formula & symmetry & system & method & 3D migration barrier of interstitial H [eV] \\
\hline
Sr5Mn5O13 & P4/m & ion: H, by: interstitial, directions: 3 & r2SCAN (on a learned potential's structures, which DFT didn't relax again where its forces were small, with any size correction from that potential's own relaxations) & 0.48 \\